Calculated properties

PBE0-D3(BJ) run on gas-phase reaction IrHF2 → IrF + HF (remark: not checked against measurements; spin-orbit coupling is treated only roughly) finished: reaction enthalpy at 298 K = 213.6 kJ/mol, ΔS(298 K, 1 bar) for the reaction = 123 J/(mol K)